First-principles data

Within PBEsol, TiNbRu2 [Fm-3m] is found to have a mean Fermi velocity of 3.422 10⁵ m/s.

ordered RuGe0.5Si0.5 [P4/mmm] was studied in rVV10 (remark: doubtful), where its mean Fermi velocity equals 7.923 10⁵ m/s.

Within PBEsol, omega-zirconium (remark: doubtful) is found to have a mean Fermi velocity of 2.986 10⁵ m/s.

Within PBEsol, RhAl3 [Pm-3m] (remark: doubtful) is found to have a mean Fermi velocity of 5.994 10⁵ m/s.

Within LDA, NaTh3 [Pm-3m] (remark: doubtful) is found to have a mean Fermi velocity of 3.373 10⁵ m/s.

Within r2SCAN, PdAu [P4/nmm] is found to have a mean Fermi velocity of 4.231 10⁵ m/s.

Within PW91, TiCd [P4/nmm] (remark: doubtful) is found to have a mean Fermi velocity of 3.715 10⁵ m/s.

Within r2SCAN, NiCu2 [Immm] is found to have a mean Fermi velocity of 5.128 10⁵ m/s.

Within PBE, Fe2Co [Fmmm] is found to have a mean Fermi velocity of 3.895 10⁵ m/s, a spin polarisation near the Fermi level of -40.78 % and a largest spin moment on one atom of 2.522 μB.

L11 NiCu [R-3m] was studied in LDA, where its mean Fermi velocity equals 3.554 10⁵ m/s.

Within PBEsol, CsCl-type PdCu is found to have a mean Fermi velocity of 3.764 10⁵ m/s.

Within LDA (VWN), ordered Ga0.5Al0.5 [Aem2] (remark: doubtful) is found to have a mean Fermi velocity of 6.893 10⁵ m/s.

Within vdW-DF, AgCuAl2 [R3m] (remark: doubtful) is found to have a mean Fermi velocity of 8.252 10⁵ m/s.

PdCd3 [Pm-3m] was studied in vdW-DF-cx, where its mean Fermi velocity equals 12.06 10⁵ m/s.

ordered In0.5Ga0.5P0.5Sb0.5 [P3m1] was studied in PBE (remark: doubtful), where its mean Fermi velocity equals 3.532 10⁵ m/s.

TiMnZnPb [Pmm2] was studied in PBEsol (remark: doubtful), where its mean Fermi velocity equals 2.473 10⁵ m/s.

3R-niobium diselenide was studied in LDA, where its mean Fermi velocity equals 2.644 10⁵ m/s.

Within PBEsol, L12 AuCu3 [Pm-3m] (remark: doubtful) is found to have a mean Fermi velocity of 8.245 10⁵ m/s.

β-zirconium monosilicide was studied in PBE (remark: doubtful), where its mean Fermi velocity equals 4.863 10⁵ m/s.

RuOCl2 [Immm] was studied in LDA, where its mean Fermi velocity equals 7.035 10⁵ m/s.

Within WC, zirconium nitride [P63/mmc] (remark: doubtful) is found to have a mean Fermi velocity of 4.717 10⁵ m/s.

Within LDA, InGaNSb [P3m1] (remark: doubtful) is found to have a mean Fermi velocity of 4.404 10⁵ m/s.

barium monosilicide [Cmcm] was studied in SCAN (remark: doubtful), where its mean Fermi velocity equals 3.319 10⁵ m/s.

CrB-type calcium monosilicide [Cmcm] was studied in WC (remark: doubtful), where its mean Fermi velocity equals 3.535 10⁵ m/s.

Heusler MnCo2Sb [Fm-3m] was studied in PBEsol, where its mean Fermi velocity equals 3.526 10⁵ m/s and its largest spin moment on one atom equals 3.410 μB.

Within LDA, MgW [Cmmm] (remark: doubtful) is found to have a mean Fermi velocity of 4.353 10⁵ m/s.

hexagonal close-packed rhenium was studied in r²SCAN+SOC (remark: doubtful), where its mean Fermi velocity equals 4.721 10⁵ m/s.

InBi [P4/nmm] was studied in PBE, where its mean Fermi velocity equals 6.463 10⁵ m/s.

Within PW91, FePtGa2 [P4/mmm] is found to have a mean Fermi velocity of 4.805 10⁵ m/s.

silver was studied in PBE, where its mean Fermi velocity equals 14.19 10⁵ m/s.

epsilon-HfH2 [I4/mmm] was studied in PBEsol (remark: doubtful), where its mean Fermi velocity equals 4.997 10⁵ m/s.

Within PBE, TaW2 [P-3m1] (remark: doubtful) is found to have a mean Fermi velocity of 7.237 10⁵ m/s.